{"formula": "InGa5P3Sb3", "sg": "P3m1", "xc": "PBEsol", "elastic constant C44 [GPa]": 28.42, "Poisson's ratio (Hill average)": 0.283, "Vickers hardness (empirical estimate) [GPa]": 4.571, "longitudinal speed of sound in a polycrystal [km/s]": 4.434, "transverse speed of sound in a polycrystal [km/s]": 2.441, "elastic Debye temperature [K]": 276.6}
{"formula": "In6NP2As3", "sg": "P3m1", "xc": "PBEsol", "elastic constant C44 [GPa]": 24.54, "Poisson's ratio (Hill average)": 0.320, "Vickers hardness (empirical estimate) [GPa]": 3.964, "longitudinal speed of sound in a polycrystal [km/s]": 4.254, "transverse speed of sound in a polycrystal [km/s]": 2.189, "elastic Debye temperature [K]": 249.6}
{"formula": "Ir₃Zn", "sg": "#123", "xc": "MACE-MPA-0 (machine-learned potential)", "elastic constant C44 [GPa]": 113.2, "Poisson's ratio (Hill average)": 0.310, "longitudinal speed of sound in a polycrystal [km/s]": 4.774, "transverse speed of sound in a polycrystal [km/s]": 2.504, "elastic Debye temperature [K]": 343.0}
{"formula": "K₂MgSnTe₄", "sg": "#121", "xc": "PET-OMAD-S (machine-learned potential)", "elastic constant C44 [GPa]": 11.08, "Poisson's ratio (Hill average)": 0.247, "longitudinal speed of sound in a polycrystal [km/s]": 2.862, "transverse speed of sound in a polycrystal [km/s]": 1.659, "elastic Debye temperature [K]": 171.1}
{"formula": "ordered HgS₀.₂₅Se₀.₂₅Te₀.₅", "sg": "#121", "xc": "PBEsol", "elastic constant C44 [GPa]": 16.56, "Poisson's ratio (Hill average)": 0.375, "longitudinal speed of sound in a polycrystal [km/s]": 2.871, "transverse speed of sound in a polycrystal [km/s]": 1.285, "elastic Debye temperature [K]": 137.9}
{"formula": "ordered Cd₀.₆Hg₀.₄S₀.₈Se₀.₂", "sg": "#160", "xc": "Stillinger-Weber (force field)", "elastic constant C44 [GPa]": 28.71, "Poisson's ratio (Hill average)": 0.282, "longitudinal speed of sound in a polycrystal [km/s]": 4.123, "transverse speed of sound in a polycrystal [km/s]": 2.273, "elastic Debye temperature [K]": 256.3}
{"formula": "NaAg₃ZrS₄", "sg": "#215", "xc": "HSE06", "elastic constant C44 [GPa]": 10.51, "Poisson's ratio (Hill average)": 0.304, "longitudinal speed of sound in a polycrystal [km/s]": 3.522, "transverse speed of sound in a polycrystal [km/s]": 1.868, "elastic Debye temperature [K]": 210.2}
{"formula": "LaYGaZn", "sg": "F-43m", "xc": "HSE06", "elastic constant C44 [GPa]": 50.82, "Poisson's ratio (Hill average)": 0.232, "longitudinal speed of sound in a polycrystal [km/s]": 4.261, "transverse speed of sound in a polycrystal [km/s]": 2.518, "elastic Debye temperature [K]": 284.1}
{"formula": "RbZnP", "sg": "P4/nmm", "xc": "PBEsol", "elastic constant C44 [GPa]": 11.75, "Poisson's ratio (Hill average)": 0.219, "longitudinal speed of sound in a polycrystal [km/s]": 3.377, "transverse speed of sound in a polycrystal [km/s]": 2.026, "elastic Debye temperature [K]": 233.0}
{"formula": "KInO₂", "sg": "#164", "xc": "PET-MAD-S 1.6 (machine-learned potential)", "elastic constant C44 [GPa]": 24.56, "Poisson's ratio (Hill average)": 0.295, "longitudinal speed of sound in a polycrystal [km/s]": 5.412, "transverse speed of sound in a polycrystal [km/s]": 2.917, "elastic Debye temperature [K]": 396.3}
{"formula": "RbGaTe2", "sg": "I4/mcm", "xc": "PET-OMAD-S (machine-learned potential)", "elastic constant C44 [GPa]": 12.65, "Poisson's ratio (Hill average)": 0.227, "longitudinal speed of sound in a polycrystal [km/s]": 2.686, "transverse speed of sound in a polycrystal [km/s]": 1.596, "elastic Debye temperature [K]": 164.3}
{"formula": "CdIn₂GeAs₄", "sg": "#121", "xc": "PET-OMAD-S (machine-learned potential)", "elastic constant C44 [GPa]": 35.11, "Poisson's ratio (Hill average)": 0.298, "longitudinal speed of sound in a polycrystal [km/s]": 4.056, "transverse speed of sound in a polycrystal [km/s]": 2.175, "elastic Debye temperature [K]": 242.1}
{"formula": "Hf₂NbCN₂", "sg": "#139", "xc": "PET-OMAD-S (machine-learned potential)", "elastic constant C44 [GPa]": 142.1, "Poisson's ratio (Hill average)": 0.222, "longitudinal speed of sound in a polycrystal [km/s]": 6.492, "transverse speed of sound in a polycrystal [km/s]": 3.880, "elastic Debye temperature [K]": 569.3}
{"formula": "CsLaSe2O8", "sg": "P-3m1", "xc": "MACE-MPA-0 (machine-learned potential)", "elastic constant C44 [GPa]": 8.25, "Poisson's ratio (Hill average)": 0.325, "longitudinal speed of sound in a polycrystal [km/s]": 3.349, "transverse speed of sound in a polycrystal [km/s]": 1.704, "elastic Debye temperature [K]": 200.9}
{"formula": "Cu₂MnSbS₄", "sg": "#121", "xc": "MACE-MPA-0 (machine-learned potential)", "elastic constant C44 [GPa]": 1.28, "Poisson's ratio (Hill average)": 0.469, "longitudinal speed of sound in a polycrystal [km/s]": 3.834, "transverse speed of sound in a polycrystal [km/s]": 0.921, "elastic Debye temperature [K]": 113.5}
{"formula": "AuZnGe", "sg": "#216", "xc": "AM05", "elastic constant C44 [GPa]": 23.46, "Poisson's ratio (Hill average)": 0.426, "longitudinal speed of sound in a polycrystal [km/s]": 3.444, "transverse speed of sound in a polycrystal [km/s]": 1.238, "elastic Debye temperature [K]": 158.4}